Simulation summary

DFT-r2SCAN run on amorphous In-Ga-Zn-O (In:Ga:Zn = 1:4:1), 13 O atoms (those within 4 Å of the defect) at an O vacancy (charge 0; the missing O was bonded to 1 In, 1 Ga and 1 Zn; nearest metals In at 2.3 Å, Zn at 2.3 Å, Ga at 2.6 Å, Ga at 2.6 Å and Zn at 3.2 Å) (remark: not checked against measurements; a learned potential made the glass; it may ionize in a larger cell; includes a lasting rearrangement of the glass) finished: mean initial-state O 1s binding-energy shift (relative to the same atoms without the defect) = -0.15 eV
DFT-r2SCAN run on a-Ga-Zn-O (cation ratio Ga:Zn = 5:1), 12 O atoms (those within 4 Å of the defect) at an O vacancy (charge 0; the missing O was bonded to 2 Ga and 1 Zn; nearest metals Ga at 1.6 Å, Ga at 1.7 Å, Zn at 2.6 Å, Ga at 3.0 Å and Ga at 3.3 Å) (remark: not checked against measurements; a learned potential made the glass) finished: mean initial-state O 1s binding-energy shift (relative to the same atoms without the defect) = -0.06 eV